First-principles data

GGA-PBEsol run on La2Pd4P3 in C2 finished: electronic DOS in a window of about ±0.4 eV centered on the Fermi energy = 0.261 states/eV per atom